Calculated properties

crystal  symmetry  system  functional  remark  result
Pt4S2Se5Te  P3m1  neutral Se vacancy (site 2 of 5), 36-atom cell, from the pure elements  HSE06+D3(BJ)  doubtful: it includes the strain energy of another functional's geometry  formation energy 2.59 eV
NaCoNi2O6 (sodium cobalt nickel oxide)  C2/m  neutral oxygen vacancy defect (site 1 of 2), 30-atom cell  r2SCAN50  -  computed widest gap near the Fermi level 3.316 eV; computed gap between filled and empty levels 3.316 eV
YNiCu intermetallic  -  (110) surface slab, about 9 Å thick (on the ordered crystal's own axes)  PBEsol  -  lattice constant a 5.404 Å; lattice constant b 7.103 Å; mean distance to the nearest neighbour 2.452 Å; height between the outermost atoms 7.943 Å
GaAl2N3 (gallium aluminum nitride)  Cc  -  LAK  -  median energy of the optical transitions 9.492 eV
HfTiCN  P4/mmm  neutral titanium vacancy defect, 32-atom cell  r²SCAN  -  density of states within about 0.4 eV of the Fermi level 0.213 states/eV per atom
ordered YTe0.5S0.5  P6_3/mmc  (11-20) surface, 8.0 Å film  HSE06  -  work function 2.93 eV
InScGe2O7  C2  neutral indium interstitial, 33-atom cell, from the pure elements  r²SCAN  -  formation energy 4.02 eV
Tl2SeCl2Br4  I4/m  neutral bromine-on-chlorine antisite defect, 36-atom cell  r²SCAN  -  computed widest gap near the Fermi level 1.889 eV; computed gap between filled and empty levels 1.889 eV
NiLaO6I  P312  (11-20) surface, 10.4 Å film  r²SCAN  -  largest spin moment on one atom 0.901 μB
Sc4Co3RuC8 (scandium cobalt ruthenium carbide)  I-42m  -  SevenNet-0 (machine-learned potential)  -  bulk modulus 185 GPa
CsRbK2Sr4Bi4  I4mm  -  HSE06  -  volume 48.0 Å³/atom
Y2C3N6  P-1  iridium substitutional on yttrium, 1 in 6  r²SCAN  -  lattice constant a 3.660 Å; lattice constant b 5.188 Å; lattice constant c 7.498 Å; change in volume per atom -2.681 %